Calculated properties

amorphous multicomponent oxide with In, Ga and Zn cations in a mole ratio of 3:1:2, O atom (bonded to 2 In and 1 Zn; 3.52 Å from the defect) at an O vacancy (charge +2; the missing O was bonded to 1 In and 3 Zn; nearest metals Zn at 2.2 Å, In at 2.3 Å, Zn at 2.5 Å, Zn at 2.5 Å and Zn at 3.4 Å) by LAK on r²SCAN geometries (remark: such values missed their lab check; a learned potential made the glass) => ¹⁷O quadrupole coupling constant (C_Q) 5.11 MHz
amorphous In-Ga-Zn oxide (In:Ga:Zn = 1:1:4), O atom (bonded to 1 In and 3 Zn; 3.00 Å from the defect) at interstitial H (charge -1; as a hydroxyl; nearest metals Zn at 2.4 Å, Zn at 2.5 Å, Ga at 2.5 Å, Ga at 2.8 Å and In at 3.2 Å) by HSE06 on r²SCAN geometries (remark: such values missed their lab check; a learned potential made the glass; it may ionize in a larger cell; metals trap two of the electrons, and in HSE06 such forms are almost never as stable as charge +1; includes a lasting rearrangement of the glass) => ¹⁷O quadrupole coupling constant (C_Q) -2.74 MHz
hexagonal La₂O₃ [P3̄m1, #164], oxygen-site vacancy paired with a substitutional nitrogen impurity at the oxygen site (V_O–N_O), global-minimum configuration found for each charge state by DD-r²SCAN (remark: not checked against measurements) => lowest eigenvalue of the elastic dipole tensor in charge state +1, with the Fermi level at the VBM (positive for lattice expansion) 0.1 eV, intermediate principal value of the elastic dipole tensor (positive = expansive) for charge state +1, Fermi level at the VBM 1.9 eV, most positive principal value of the elastic dipole tensor for charge state +1, Fermi level pinned at the VBM (positive for an expansive defect) 4.1 eV
atomic Cl adsorbed on Si-terminated CoSi2(111) precovered with 2.0 Co(Cp) per nm², simulation cell of 1.49 nm² in the surface plane by r²SCAN+rVV10//rev-vdW-DF2 (remark: the same calculation in rev-vdW-DF2 missed its lab check on clean surfaces; the clean surface's cell may differ in width) => adsorption energy penalty vs. the clean surface (positive = weaker binding) -0.32 eV